Simulation summary

According to PBEsol, TlTaF6 (Fm-3m, cubic) has an orientationally averaged effective hole mass (harmonic average) of 0.915 m_e, a Voigt–Reuss–Hill shear modulus of 4.12 GPa, a Hill-averaged Young's modulus of 11.30 GPa, a second-order elastic constant C11 of 34.03 GPa and a second-order elastic constant C12 of 4.89 GPa.

At the r2SCAN-L level, InRhF6 (C2/m, monoclinic) (remark: doubtful) shows an orientationally averaged effective hole mass (harmonic average) of 8.092 m_e.

At the r2SCAN+D3(BJ) level, In2AlGaSSe3 (Pm) shows an orientationally averaged effective hole mass (harmonic average) of 0.371 m_e, a Voigt–Reuss–Hill shear modulus of 17.08 GPa, a Hill-averaged Young's modulus of 42.67 GPa, a mixing energy relative to In2Ga2SSe3 and In2Al2SSe3 in the Pm structure of -6.059 meV per atom and a ν (Hill average) of 0.249.

At the LDA level, MgCd2Hg2S5 (I-4m2, tetragonal) shows an orientationally averaged effective hole mass (harmonic average) of 0.234 m_e.